Computed values

At the PBEsol level, rhombohedral F2HLi (R-3m) (+4.5% biaxial strain in the (11-20) plane) (remark: without LO-TO splitting) shows an ω_max(Γ) of 1722 cm-1. At the optB88-vdW level, rhombohedral ordered GeS0.5Te0.5 (R3m) (+1.5% biaxial strain in the (0001) plane, other dimensions held) (remark: without LO-TO splitting) shows an ω_max(Γ) of 213 cm-1. According to PET-OMat-S (machine-learned potential), orthorhombic Si4TaTi2Zr (Pmmm) (remark: without LO-TO splitting) has an ω_max(Γ) of 377 cm-1. At the PET-OMat-S (machine-learned potential) level, hexagonal AlC2W2Zr (P63/mmc) (remark: without LO-TO splitting) shows an ω_max(Γ) of 600 cm-1. According to PET-MAD-S 1.6 (machine-learned potential), rhombohedral Br6TiZn (R-3) (remark: without LO-TO splitting) has an ω_max(Γ) of 232 cm-1. At the SevenNet-l3i5 (machine-learned potential) level, rhombohedral CdPb2SnTe4 (R-3m) (remark: without LO-TO splitting) shows an ω_max(Γ) of 134 cm-1. At the PBEsol level, rhombohedral Mg3STe3Zn (R3m) (remark: without LO-TO splitting) shows an ω_max(Γ) of 297 cm-1. At the GFN1-xTB (tight binding) level, NiCu6 (R-3) (remark: without LO-TO splitting) shows an ω_max(Γ) of 146 cm-1.